Calculated properties

mBEEF run on BaPt4In6 [I-42m, No. 121] (remark: doubtful: it includes the strain energy of another functional's geometry) finished: energy of formation = -0.67 eV per atom
DFT-HSE06 run on HfTi3P2 [I4mm], (100) surface, 5.4 Å film finished: work function = 3.67 eV
DFT-PBEsol run on (100) LaInOSe2 surface [P4/nmm, No. 129], 6.1 Å film finished: calculated band gap = 0.67 eV
HSE06+D3(BJ) run on NiNb2S4Se2 [C2/m], sheet, 1 layer finished: calculated band gap = 0.00 eV
MACE-MPA-0 (machine-learned potential) run on (110) TiNbSi4 surface [C2/m, No. 12], 10.2 Å film finished: surface energy = 2.00 J/m²
DFT-r2SCAN run on Ag5Al3, (100) surface slab, about 9 Å thick ({103} on the underlying tetragonal axes), with Pd for the outermost Ag (remark: doubtful) finished: density of states within about 0.2 eV of the Fermi level = 0.366 states/eV per atom
DFT-PBEsol run on calcium titanate-type magnesium aluminum oxide, nickel on the aluminum site, 1 in 20 finished: calculated gap between filled and empty levels = 0.623 eV
DFT-r2SCAN run on AuIn2 [Fm-3m], (311) surface, 5.9 Å film finished: work function = 4.22 eV
vdW-DF-C09 run on Ga2SiTe [I-42d, No. 122] (remark: doubtful) finished: mean electron mass = 0.16 electron masses
DFT-r2SCAN run on Al2PSb [Cm, No. 8], tin on the aluminum site (site 6 of 6), 1 in 18 finished: lattice constant a = 13.70 Å, lattice constant b = 4.121 Å, lattice constant c = 11.68 Å, mean distance from the doped site to its 4 nearest neighbours = 2.666 Å, change in volume per atom = 0.917 %
rev-vdW-DF2 run on In3GaTe2Se2 [Pm, No. 6] finished: energy of mixing from In3GaSe4 and In3GaTe4 in the R3m structure = 8.792 meV/atom
DFT-PBEsol run on Ca5Sn2Sb [Fmmm, No. 69], indium on the tin site, 1 in 8 finished: substitution energy = 0.87 eV
DFT-r2SCAN run on BaTiO3 (barium titanium oxide) [Pm, No. 6], neutral barium monovacancy, 30-atom cell finished: mean outward shift of the defect site's first shell of neighbours = 0.041 Å, largest shift of a host atom = 0.109 Å
HSEsol+SOC run on CdTe (cadmium(II) telluride) [Pmmn, No. 59], (100) face, 11.5 Å film finished: calculated band gap = 1.88 eV [expt.: bulk CdTe (F-43m): band gap 1.45 eV (298 K)]
DFT-HSE06 run on D88 Zr5Si3, tantalum on the zirconium site (8-fold site), 1 in 20 finished: substitution energy = 0.26 eV
vdW-DF2 run on (110) Y3Rh2In surface [P4/mmm, No. 123], 7.2 Å film finished: work function = 3.76 eV